- amorphous In-Zn mixed oxide with a molar In-to-Zn ratio of 1:2, O atom (neighbours Zn at 1.84 Å (which has 3 O), Zn at 1.89 Å (4 O), In at 2.02 Å (5 O); 3.56 Å from the defect) at an O vacancy (charge 0; the missing O was bonded to 1 In and 3 Zn; nearest metals Zn at 1.7 Å, In at 2.4 Å, Zn at 2.4 Å, Zn at 2.7 Å and Zn at 3.0 Å), spectral broadening 1 eV, measured ZnO peak used as the energy calibration standard: r²SCAN with half a core hole (remark: not checked against measurements; a learned potential made the glass) O K-edge XANES peak height (absolute cross section, peak 1 of 2) 0.67 Mb, O K-edge XAS intensity at the top of peak 2 of 2 (as a cross section) 1.24 Mb
- dissociative electron attachment to AsCl2N(SiMe3)2 in the gas phase yielding neutral AsCl2 and the N(SiMe3)2⁻ anion, hmds: bis(trimethylsilyl)amido: PBE0-D3(BJ)//ωB97X-D3(BJ) (remark: not checked against measurements) 0 K thermochemical limit for the reaction 0.69 eV
- alpha-SnO (P4/nmm), F on O's site next to interstitial H, charge +2, atom: F with 4 Sn at 2.26 to 2.48 Å and 4 O at 2.51 to 2.72 Å, part of the defect: r2SCAN ground-state q_Bader(F) -0.83 e
- the reaction Si3H8* → SiH3SiH2* + SiH3* on Ni/Si-terminated NiSi(111) precovered with 1.9 Me-amd per nm², 1.54 nm² cell, Me-amd: N,N'-dimethylacetamidinate: RPBE//rev-vdW-DF2 (remark: not checked against measurements; the layer rearranges into a higher form than its reference, and a lower one may exist; an adsorbed state may be short-lived; it may split as it lands; the search may have missed a lower arrangement of the layer) reaction energy at infinite separation of the adsorbed species -1.89 eV
- amorphous 2:1:3 indium-gallium-zinc oxide, Zn atom (neighbours O at 1.95, 1.96 and 2.00 Å; H at 1.66 Å; nearest metal Zn at 2.76 Å; 1.66 Å from the defect) at an O vacancy holding one H (charge +1; as H on metal; the missing O was bonded to 1 Ga and 3 Zn; nearest metals Zn at 1.8 Å, Zn at 2.0 Å, Zn at 2.3 Å, Ga at 2.9 Å and Zn at 3.4 Å): r2SCAN (remark: not checked against measurements; a learned potential made the glass; without the cell's charged background, about 0.2 eV higher per unit of positive charge; with the core hole its sign may differ) Zn 1s XPS binding energy shift (initial-state approximation) referenced to the mean of all Zn sites in the defect-free film 0.18 eV, Zn 1s binding energy shift in the initial-state approximation, relative to the same atom without the defect 0.53 eV
- am-HfO2 with a surface F concentration of 6.7 at./nm², F atom (bonded to C; one of 6 alike) of intact adsorbed hexafluoroacetylacetone (enol), coverage 0.84 × 10¹⁴ cm⁻²: HSE06 ΔSCF on r²SCAN+rVV10 geometries (remark: its lab check passed, but had no case like this; one small patch, and a learned potential made the glass; the surface is metastable, as it has a lower form; a bond of the surface opens) binding energy E_b of the fluorine 1s level with respect to the vacuum level of the surface without adsorbates (calibrated to one measured line) 693.60 eV
- wurtzite GaN with Lu on 33.3% of the cation sites, (0001) film at -1% biaxial strain, one quasi-random Ga32Lu16N48 cell, uniform polarization reversal through the layered hexagonal structure: PBEsol (remark: the same calculation in r2SCAN+rVV10 missed its lab check; real films switch at far lower fields) intrinsic coercive field from the maximum slope of the switching path, forward 30.1 MV/cm, backward intrinsic coercive field (maximum-slope estimate from the switching path) 30.3 MV/cm
- clean Si(100)-p(2×2) asymmetric-dimer surface after addition of 13.5 F/nm², one impact of a neutral 25 eV Kr atom, normal impact, in-plane distance from the aim point 0.72 Å for F (height 1.0 Å) and 1.81 Å for Si (depth 0.2 Å), sample at 0 K, depths referenced to the topmost host atom, negative outward: r²SCAN molecular dynamics (remark: the total energy wasn't well conserved; one trajectory, not a mean) kinetic energy of the impinging particle at a simulation time of 1.3 fs 25.01 eV, kinetic energy of the impinging particle at a simulation time of 9.8 fs 24.90 eV, kinetic energy of the impinging particle at a simulation time of 18.5 fs 23.58 eV, kinetic energy of the impinging particle at a simulation time of 27.7 fs 17.15 eV, kinetic energy of the impinging particle at a simulation time of 29.8 fs 15.26 eV, kinetic energy of the impinging particle at a simulation time of 40.2 fs 9.09 eV